DFT results

zinc-blende GaAs [F-43m], interstitial Zn, charge +1, 1 unpaired electron | r²SCAN | diagonal element of the isotropic on-site force-constant matrix of Zn: 4.8 eV/Å²